{"compound": "SiOCH model surface of methylated a-SiO2 (2.8 Si-CH3/nm², 1.4 OH/nm²)", "system": "reaction OH* + CF3C2H4SH → C3H4F3S* + H2O, 1.45 nm² cell", "method": "r²SCAN+rVV10", "remark": "one patch of a glass that a learned potential made; the slab may have a lower form", "Bader atomic charge of the Si atom taking part in the reaction, at the transition state [e]": 3.28, "Bader atomic charge of the O atom taking part in the reaction, at the transition state [e]": -1.34, "Bader atomic charge of the S atom taking part in the reaction, at the transition state [e]": -0.57, "Bader atomic charge of the H atom taking part in the reaction, at the transition state [e]": 0.54}